First-principles data

With PET-MAD-S 1.6 (machine-learned potential), we obtain for a neutral tellurium-on-selenium antisite (Te_Se) in Cd3PbSeTe3 (#25) (32-atom cell, from the pure elements) a defect formation energy of 0.4 eV.